Calculated properties

compound; symmetry; system; method; remark; result
alpha-trititanium pentaoxide; -; (001) surface plane, thickness t = 14.6 Å; r2SCAN meta-GGA; -; E_vac − E_F 2.97 eV
VCrCl₆; #146; 2D slab, 2L; rev-vdW-DF2; -; net magnetic moment μ 0.62 μB/atom
ordered Zr₀.₅Ti₀.₅C; #59; -; PET-OMAD-S (machine-learned potential); doubtful: it relaxed to a cell whose proportions differ from the given one's by over 8%; atomic volume 11.1 Å3/atom
K₄ZnAsP; #160; lithium-for-zinc substitution (Li(Zn)), site fraction 1/4; GGA-PBEsol; doubtful; total magnetization of the cell 1 μ_B